Computed values

Crystal, Case, Theory, Remark, Initial-state ΔBE(In 1s) vs. the In mean in the defect-free film [eV], Initial-state In 1s core-level shift (CLS) from the same atom's binding energy in the pristine structure [eV]
amorphous InGaZnO4 (cooled at 270 K/ps), "In atom (bonded to 5 O; to 6 O without the defect; 3.76 Å from the defect) at an O vacancy holding one H (charge +1; as H on metal; the missing O was bonded to 1 In, 1 Ga and 2 Zn; nearest metals Zn at 1.6 Å, In at 2.2 Å, Zn at 2.6 Å, Ga at 3.1 Å and In at 3.4 Å)", r²SCAN, "not checked against measurements; a learned potential made the glass; includes a lasting rearrangement of the glass; without the cell's charged background, about 0.2 eV higher per unit of positive charge; with the core hole its sign may differ", 0.79, 0.29